Simulation summary

hydrogen-terminated 4H-SiC(11-20) surface, reaction H(g) + H* → H2(g) (abstraction by a radical) at a surface Si atom, surface cell area 1.07 nm² by ωB97M-V//r2SCAN+rVV10 (remark: not checked against measurements) → reaction energy (from the separated reactants to the separated products) -0.53 eV, reaction energy (from the separated reactants to the adsorbed products, before desorption) -0.60 eV, desorption energy of the gaseous product 0.07 eV
gaseous LuI, name: lutetium monoiodide by B2GP-PLYP-D3(BJ)//ωB97X-D3(BJ) (remark: not checked against measurements) → vertical ionization energy 6.86 eV, adiabatic ionization energy 6.89 eV
dissociative step AlH → Al + H with all species adsorbed on Al/Ir-terminated IrAl(110) by harmonic transition-state theory on r2SCAN+rVV10//rev-vdW-DF2 (remark: the same calculation in rev-vdW-DF2 missed its lab check on barriers; an earlier saddle may be higher; only an estimate, as no saddle converged) → log10 of the forward rate constant in s⁻¹ (200 °C) 9.4, log10 of the forward rate constant in s⁻¹ (300 °C) 10.1, log10 of the forward rate constant in s⁻¹ (400 °C) 10.5, log10 of the backward rate constant in s⁻¹ (300 °C, per site at unit coverages) 8.8
product complex of the gas-phase ligand exchange Ti(CH3CH(CH3)O)4 + AlH3 → TiH(CH3CH(CH3)O)3 + AlH2(CH3CH(CH3)O), S = 0 by ωB97X-D3(BJ) → entropy at 298 K and 1 bar relative to the separated reactants -163.7 J/(mol K), O-Al distance (additional bond between the two reactants) 1.83 Å, O-Al Mayer bond order (additional bond between the two reactants) 0.64, total Hirshfeld charge on the first reactant's atoms 0.16 e
T-phase (P42/nmc) HfO2 (110) film with 6 layers of metal ions and vacuum on both sides, indices based on a 3.6 × 3.6 × 5.2 Å unit cell, F substituted for 1 O per 26 Å² on each face, 2 F per O removed by r2SCAN+rVV10 (remark: not checked against measurements; it may have no barrier to the lower form; only metastable; the k-mesh can miss a band edge) → ionisation energy (face with the higher vacuum level) 8.28 eV, ionisation energy (face with the lower vacuum level) 8.15 eV, electron affinity (face with the higher vacuum level) 3.65 eV, electron affinity (face with the lower vacuum level) 3.52 eV, calculated band gap (counting any surface states) 4.6 eV
TiN(111), with a full layer of O in the places of the next N, and H on one O in three, reaction O-H* + Ru(EtCp)2 → O-Ru(EtCp)* + EtCpH (Ru(EtCp)2 = bis(ethylcyclopentadienyl)ruthenium) at a full inhibitor layer of trimethoxy(propyl)silane (bound by Si(nPr)(OMe)3 + H* → SiC5H13O2* + CH4O; 1.8 per nm²), 1.62 nm² cell by optB88-vdW//r2SCAN+rVV10 (remark: not checked against measurements) → reaction energy (from the separated reactants to the separated products) 1.51 eV
a free-standing (001) film of 3 cation layers cut from polar orthorhombic (Pca21) ZrO2, polar axis c, bare, faces named by its polarization as cut by r2SCAN+rVV10 (remark: not checked against measurements; the film left that phase as it relaxed, and what it became depends on the search) → excess energy per surface area (mean of both faces, relative to the crystal) 1.683 J/m², energy relative to the bulk monoclinic (P21/c) phase 969.3 meV per cation, vacuum level at the polarization's positive face minus that at its negative face -0.02 eV
clean W(110) surface, reaction MoOCl4 → MoOCl3* + Cl* at a full inhibitor layer of acetic acid (bound by AcOH → C2H3O2* + ½ H2; 7.4 per nm²), 1.48 nm² surface unit cell, gas-phase pressure of 10 Pa by transition-state theory on optB88-vdW//r2SCAN+rVV10 (remark: not checked against measurements; each molecule is taken to wait as the bound ion; from a constrained structure, not a true saddle; the adsorbed precursor is ionized, so this holds only at about one per cell; the inhibitors move aside, over an unknown barrier; the top may be a constrained point on the way into the layer; with estimated vibrations) → Arrhenius activation energy of the reaction from the adsorbed state (400 °C) 2.76 eV, log10 of the rate constant of the reaction from the adsorbed state in s⁻¹ (400 °C) -8.8, log10 of the forward rate per site in s⁻¹, ignoring the reverse reaction (400 °C) -8.8
sublimation Al2(tBu)2(NEtMe)2Cl2(s) → Al2(tBu)2(NEtMe)2Cl2(g), molecular crystal, sp. gr. P-421c, Z(primitive) = 4 by r2SCAN+rVV10//rev-vdW-DF2 (remark: the same calculation in rev-vdW-DF2 missed its lab check on differences between like compounds) → static sublimation energy (no vibrations) 125.6 kJ/mol, sublimation enthalpy at 298 K (estimated as the static energy minus 2RT) 120.6 kJ/mol
InGaZnO4 in a low-density amorphous state at 4.75 g/cm³, Zn atom (with a share of the trapped electrons; neighbours O at 1.83 and 1.87 Å; nearest metal In at 2.59 Å; 2.25 Å from the defect) at an O vacancy (charge 0; the missing O was bonded to 2 In and 1 Zn; nearest metals In at 1.8 Å, Zn at 2.2 Å, In at 2.5 Å, Ga at 3.3 Å and In at 3.6 Å) by LAK ΔSCF on r2SCAN geometries (remark: not checked against measurements; a learned potential made the glass; includes a lasting rearrangement of the glass) → core-level Zn 2p binding-energy shift (relative to its element's mean in the defect-free film) -0.14 eV
bare (0001)-oriented α-Al2O3 substrate, ordered monolayer of the carboxylic acid C11H5F17O2 (R-COOH → RCOO* + H*, R = 1H,1H,2H,2H-perfluorodecyl, H* on a surface anion) by r2SCAN+rVV10 on rev-vdW-DF2 geometries (remark: this kind of calculation missed its lab check; at one density or more, includes a rearrangement of the surface; at one density or more, a surface atom has sunk, which raises the work function, and another form may be as low) → packing density with the lowest energy per molecule (out of 2.04, 2.56 and 3.41) 2.04 molecules/nm²
α-BaAl2Ge2, r2SCAN-optimized geometry with lattice parameters b < a < c by LAK (remark: its Fermi surface is small, so slight doping could change this greatly) → mean Fermi velocity 3.07 ×10⁵ m/s
standard-density a-SiO2 network prepared by the bond-switch technique, one H2 molecule, energetically preferred site in one glass model, centered 2.83 Å from the nearest atom of the unperturbed network, closest approach H–O at 2.53 Å by r2SCAN+rVV10 (remark: not checked against measurements; the glass is a bond-switching model) → solution energy (from the free gas, negative if bound) -0.12 eV, zero-point correction to the solution energy 0.06 eV
the aqueous cleavage of the Ga-Sb bond of Ga(OH)2(H2O)-SbH2 (a cluster model of GaSb) by acid hydrolysis with H3O⁺, 3 further explicit waters, etchant at 1 mol/L, hydrolysis by PBE0-D3(BJ)/SMD//B3LYP-D4 (remark: this method missed its lab check; the change with temperature is unreliable; the metal has fewer neighbors than in many solids, so may react far more easily than its film; the metal may hold too few waters; ωB97M-V's barriers on metals are below measured ones) → log10 of the Eyring rate per bond in s⁻¹ (80 °C, 1 mol/L of etchant) -0.1, log10 of the Eyring rate per bond in s⁻¹ (160 °C, 1 mol/L of etchant) 1.3
ABC thermal ALD cycle for Ru on Ru(0001) (A = Ru(dmbd)(CO)3, B = NH3, C = H2), doses: 10 Pa for 2 s then 100 Pa for 10 s then 100 Pa for 10 s, with 5 s purges, dmbd: 2,3-dimethylbutadiene by a mean-field microkinetic model on r2SCAN+rVV10//rev-vdW-DF2 (worse than guessing on published processes) (remark: this model missed its lab check; the model has no sink for the precursor's carbon, so any that stays limits growth; no sign that the precursor is stable) → highest temperature of the ALD window (scanned from 50 to 400 °C) 400 °C
gaseous GeCl2(OiPr), name: dichloro(isopropoxo)germanium by ωB97X-D3(BJ) → Hirshfeld charge on the Ge atom 0.41 e, least positive Hirshfeld charge on one Cl atom -0.15 e, most positive Hirshfeld charge on one Cl atom -0.14 e, Hirshfeld charge on the isopropoxo ligand -0.11 e, Hirshfeld spin population on the Ge atom 0.58, Hirshfeld spin population on each Cl atom 0.14